With RPBE//rev-vdW-DF2, we obtain for the reaction Ir(MeCp)(chd)* → Ir(cyclo[C(CH2)CHCHCHCH])(chd)* + H* on Ir(211) precovered with 7.7 NH per nm² (1.82 nm² cell, chd: 1,3-cyclohexadiene) (remark: an adsorbate's ring lies on the surface, and has nearly left its metal; the reactant is unbound in this method, so this means little) an activation barrier from the adsorbed reactant of 1.09 eV.

Calculations on the reaction MoOCl4* → MoCl4* + O* on Mo(321) precovered with 7.2 CO per nm² (1.11 nm² cell) with r2SCAN+rVV10//rev-vdW-DF2 (remark: the same calculation in rev-vdW-DF2 missed its lab check on clean surfaces' barriers; the layer rearranges into a higher form than its reference, and a lower one may exist; it may split as it lands; the saddle has no imaginary mode on a rigid slab; further bonds break past the saddle) yield an activation barrier from the adsorbed reactant of 0.22 eV.

With optB88-vdW//rev-vdW-DF2, we obtain for (CH3)2NNH2* → N(CH3)2* + NH2* on CH3-precovered Ru(0001) (5.9 CH3/nm²) (simulation cell of 1.02 nm² in the surface plane) (remark: the same calculation in rev-vdW-DF2 missed its lab check on clean surfaces' barriers) an activation barrier from the adsorbed reactant of 0.42 eV and an energy of the transition state less that on the clean surface, both relative to the gas of 0.79 eV.

Calculations on the reaction Rh(EtCp)(cod)* → Rh(cod)* + (EtCp)* on Rh(111) precovered with 10.2 H per nm² (1.57 nm² cell, cod: 1,5-cyclooctadiene) with RPBE//rev-vdW-DF2 (remark: the path may rise further; only an estimate, as no saddle converged; the reactant is unbound in this method, so this means little) yield an activation barrier from the adsorbed reactant of 0.68 eV.